Q: What does DFT-r2SCAN give for an O atom (bonded to 3 In and 1 Zn; 3.40 Å from the defect) at an O vacancy (charge 0; the missing O was bonded to 2 In and 1 Zn; nearest metals Zn at 1.7 Å, In at 1.7 Å, In at 2.1 Å, In at 3.2 Å and In at 3.4 Å) in amorphous indium zinc oxide with an atomic In:Zn ratio of 1:1 (remark: not checked against measurements; a learned potential made the glass; with the core hole its sign may differ)?
A: The initial-state chemical shift of the O 1s binding energy from its mean in the defect-free film is -0.06 eV and the initial-state ΔBE(O 1s) vs. the same atom without the defect is -0.05 eV.

Q: What does harmonic transition-state theory on r2SCAN+rVV10//rev-vdW-DF2 give for the reaction Cu(dmap)2* → Cu(CH3N(CH3)CH2CH(CH2)O)(dmap)* + H* on Al-terminated θ-CuAl2(001) precovered with 21.9 Cu per nm² (1.83 nm² cell, dmap: 1-dimethylamino-2-propoxide) (remark: the same calculation in rev-vdW-DF2 missed its lab check on clean surfaces' barriers; the surface itself rearranges; a bond is so stretched that an adsorbate may be little more than its pieces; the layer has a lower arrangement that the search missed; the barrier may be far too high, as the path may not begin at the reactant's lowest pose; the layer rearranges into a lower form than its reference; the layer is metastable; may be too fast, as any rise to the separated fragments isn't counted)?
A: The base-10 logarithm of the forward reaction rate constant in s⁻¹ at 200 °C is -6.3, the base-10 logarithm of the forward reaction rate constant in s⁻¹ at 300 °C is -3.0 and the base-10 logarithm of the forward reaction rate constant in s⁻¹ at 400 °C is -0.6.

Task: estimate the r2SCAN on PBEsol geometries result for randomly placed C atoms on Si sites in NiSi [Pnma] (3.1 per 100 lattice sites, or 6% of the Si sites).
Answer: approximate relative contribution of nickel to the PDOS at EF 80 %, approximate relative contribution of silicon to the PDOS at EF 17 % and approximate relative contribution of carbon to the PDOS at EF 2 %

Q: What does DFT-r2SCAN give for an In atom (bonded to 6 O; 2.62 Å from the defect) at interstitial H (charge +1; as a hydroxyl; nearest metals In at 2.6 Å, Ga at 2.6 Å, In at 3.0 Å, Ga at 3.0 Å and Zn at 3.5 Å) in amorphous InGaZnO4 of low density (5.53 g/cm³) (remark: not checked against measurements; a learned potential made the glass; includes a lasting rearrangement of the glass; without the cell's charged background, about 0.2 eV higher per unit of positive charge; with the core hole its sign may differ)?
A: The initial-state chemical shift of the In 1s binding energy from its mean in the defect-free film is -0.16 eV and the initial-state ΔBE(In 1s) vs. the same atom without the defect is -0.21 eV.

Task: estimate the RPBE//r2SCAN+rVV10 result for the reaction CH3* + H* → CH4(g) (recombinative desorption) at an atom of a step's edge and the lower terrace's nearest (C-CH3 and Si-H) on otherwise H-covered 4H-SiC(0001) with bilayer steps (2.62 nm² cell) (remark: r2SCAN+rVV10 missed its lab check on barriers; a state with two lone dangling bonds may have a lower, spin-polarized form).
Answer: activation energy 3.06 eV and activation energy of the reverse reaction starting from the adsorbed products 1.20 eV

Q: What does DFT-r2SCAN give for an O atom (bonded to 3 Ga at 1.84 to 2.03 Å) in amorphous gallium zinc oxide with an atomic Ga:Zn ratio of 5:1 (no defects, quench #1) (remark: such values missed their lab check; a learned potential made the glass)?
A: The ¹⁷O quadrupolar coupling constant C_Q is 5.33 MHz and the asymmetry parameter of the nuclear quadrupole interaction is 0.12.

Q: What does r2SCAN+rVV10 give for the band of the bend of H bonded to two Si (mixed with the bend of SiH bonded to two Si; the higher in wavenumber of 2 such; one mode per cell) at the reacting site after the step Cl* + H* → HCl(g) (with both atoms from the first of two neighbouring top atoms that aren't dimerised (SiH-Cl and SiH-H); each site atom also has an outer H) on otherwise H-covered Si(001)-2×1 (2.4 nm² cell) (remark: the product may have lower forms)?
A: The harmonic frequency is 812 cm⁻¹ and the harmonic wavenumber after deuteration (H → D) is 599 cm⁻¹.

Task: estimate the r2SCAN+rVV10 result for the reaction Si-N + HF → Si-F + H-N of one molecule with one Si-N bond in Hf2Si2O5N2 in non-crystalline form (one typical 1.7 Å Si–N bond, bonded neighbours: 2 O and 2 N for the target Si, 3 Si for the outgoing N, whose back-bonds lie at 122° and 123° to the bond) (remark: a learned potential made the glass; other bonds change too).
Answer: zero-point energy correction to the pre-reaction complex energy (relative to the free gas and the empty glass) 0.06 eV

Task: estimate the transition-state theory on PBE0-D3(BJ)//ωB97M-V result for the gas-phase reaction SnH2 → Sn + H2 (remark: not checked against measurements; the products need a change of spin).
Answer: log10 k∞ (s⁻¹) at 200 °C -0.5, log10 k∞ (s⁻¹) at 300 °C 1.9 and log10 k∞ (s⁻¹) at 400 °C 3.5

Q: What does HSE06 on r2SCAN geometries give for a Ga atom (bonded to 6 O; to 5 O without the defect; 3.80 Å from the defect) at an O vacancy holding one H (charge +1; as H on metal; the missing O was bonded to 1 In, 1 Ga and 1 Zn; nearest metals Ga at 1.8 Å, In at 2.1 Å, Zn at 2.5 Å, Ga at 2.8 Å and Zn at 3.4 Å) in amorphous phase of In-Ga-Zn-O with 1:2:1 cation stoichiometry (remark: such values missed their lab check; a learned potential made the glass)?
A: The ⁷¹Ga quadrupole coupling constant (C_Q) is 4.5 MHz.

Task: estimate the r2SCAN+rVV10 result for the reaction OH* + Hacac → acac* + H2O (Hacac = acetylacetone (enol)) on β-Si3N4(0001) with mixed OH/NH termination (6.0 and 6.0 groups per nm², respectively) (1.50 nm² of surface per supercell) (remark: not checked against measurements; the slab has a lower form).
Answer: reaction energy before product desorption, relative to the separated reactants -0.32 eV, reaction energy from the separated reactants to the separated products 0.16 eV and product desorption energy 0.48 eV

Task: estimate the rev-vdW-DF2 result for RhHF5* on Al/Rh-terminated RhAl(110) (remark: the surface itself rearranges; some starts fell apart, so it may be short-lived).
Answer: nearest-neighbour distance from adsorbate Rh to surface Rh 2.80 Å, shortest adsorbate-to-substrate Rh–Al bond distance 2.86 Å, shortest adsorbate-to-substrate F–Al bond distance 1.79 Å, shortest adsorbate-to-substrate F–Rh bond distance 2.31 Å, shortest adsorbate-to-substrate H–Rh bond distance 1.69 Å and longest intra-adsorbate Rh-F bond length 2.22 Å

Task: estimate the PBEsol on HSE06 geometries result for the model's 2 Ga atoms bonded to two As, one H and one O in the In0.5Ga0.5As in a stack of cation-terminated In0.5Ga0.5As(001)/Al2O3 heterostructure (remark: atoms' shifts narrowly missed their lab check; one small model of the interface; the alloy is an ordered stand-in).
Answer: average initial-state gallium 2p core-level binding energy shift with respect to the mean line position within the In0.5Ga0.5As -0.66 eV, minimum gallium 2p binding energy shift excluding final-state effects, measured from the average line inside the In0.5Ga0.5As -0.87 eV and Ga 2p core-level BE shift (initial state, highest value, relative to the mean inside the In0.5Ga0.5As) -0.46 eV

Q: What does DFT-r2SCAN give for an O atom (neighbours In at 2.08 Å (which has 5 O), In at 2.20 Å (5 O), In at 2.27 Å (6 O)) in amorphous phase of In-Ga-Zn-O with 10:1:1 cation stoichiometry (no defects, quench #1) (remark: not checked against measurements; a learned potential made the glass)?
A: The initial-state chemical shift of the O 1s binding energy from its mean in the defect-free film is 0.01 eV.

Task: estimate the rev-vdW-DF2 result for the reaction Mo(NH2)F* → Mo(NH)F* + H* on Mo/N-terminated β-Mo2N(001) (remark: this method missed its lab check; the program warned about an electronic state).
Answer: activation energy (Ea) relative to the adsorbed reactant state 1.07 eV

Task: estimate the ωB97X-D3(BJ) result for gaseous Ni(PH3)⁺ (doublet, cation of: (phosphine)nickel).
Answer: Hirshfeld charge of the nickel atom 0.54 e, phosphine ligand charge (Hirshfeld) 0.46 e, Ni Hirshfeld spin population 0.98 and net spin on coordinated PH₃ by Hirshfeld partitioning 0.01

Q: What does r2SCAN+rVV10 give for the PCl3 adsorption complex on clean Mo(110) (coverage 0.89 per nm², reacted: split into P (on Mo) and 3 × Cl (on Mo), 3 P-Cl bonds opened)?
A: The net atomic (Bader) charge on the original adsorbate atoms is -2.63 e and the adsorbate-induced work-function shift, Δφ is -0.01 eV.

Task: estimate the ωB97M(2)//PBE0-D3(BJ) result for the gas-phase reaction VCl3(NH2) → VCl3 + NH2 (remark: not checked against measurements).
Answer: bond strength as the dissociation enthalpy at T = 298 K 305.5 kJ mol⁻¹

Task: estimate the PBE0-D3(BJ)//ωB97X-D3(BJ) result for gaseous HfCl2 (name: hafnium dichloride) (remark: not checked against measurements).
Answer: vertical ionisation energy (VIE) 8.09 eV, adiabatic ionization potential 7.40 eV, E(neutral) − E(anion) with both at the neutral equilibrium geometry 1.22 eV, EA (adiabatic) 1.28 eV and anion vertical detachment energy 1.41 eV

Q: What does B2GP-PLYP-D3(BJ)//ωB97X-D3(BJ) give for the gas-phase dissociative ionization e⁻ + Hf(NMe2)4 → Hf(NMe2)3 + NMe2⁺ + 2 e⁻ (remark: not checked against measurements; a ground state's spin is unsure; the ion is taken intact, though it has a lower isomer)?
A: The thermochemical onset at 0 K is 13.00 eV.

Task: estimate the PBE0-D3(BJ)//ωB97X-D3(BJ) result for the gas-phase reaction Hf(MeCp)2(CH3)2 + HOSiH2OSiH2OH → Hf(OSiH2OSiH2OH)(MeCp)(CH3)2 + MeCpH (path: direct proton transfer from the second OH; second reactant: a molecular model of a pair of neighbouring silanols; surface modeled: silica; MeCpH: 1-methylcyclopentadiene) (remark: not checked against measurements; part of the path wasn't followed, so the barrier may be higher).
Answer: 298 K enthalpy of the transition structure for elementary step 2 of 2 on the singlet PES relative to infinitely separated reactants 31.4 kJ mol⁻¹

Q: What does ωB97M-V//ωB97X-D3(BJ) give for gaseous Te(NH2) (name: amidotellurium) (remark: not checked against measurements; a ground state's spin is unsure)?
A: The adiabatic ionization potential is 8.16 eV.

Task: estimate the harmonic transition-state theory on RPBE//rev-vdW-DF2 result for the surface step Si2H6* + I* ⟶ SiH3SiH2* + HI* on TaSi2(10-12) terminated by Si (remark: an adsorbate has partly split; the surface itself rearranges).
Answer: log10 of the site-normalized forward rate constant in s⁻¹ at unit coverages, 200 °C 2.9, log10 of the site-normalized forward rate constant in s⁻¹ at unit coverages, 300 °C 4.8 and log10 of the site-normalized forward rate constant in s⁻¹ at unit coverages, 400 °C 6.1

Task: estimate the HISS result for V_O near the orthorhombic Hf0.5Zr0.5O2(100)/amorphous Al2O3 interface (0.0 Å into the amorphous Al2O3 from interface 1, total charge +1, reaction: H in the O vacancy → the vacancy + H on a nearby anion) (remark: one path at one site in one model; the products have a lower arrangement; not checked against measurements).
Answer: reverse barrier 0.16 eV and reaction energy (negative = exothermic) 2.83 eV